Computed values

MgO in Fm-3m, Ni on Mg's site, charge +1, spin 1/2, about D4h symmetry; DD-PBE0 on HSE06 geometries; net spin on all the Mg atoms 0.01 electrons; net spin on all the Ni atoms 1.00 electrons; net spin on all the O atoms -0.01 electrons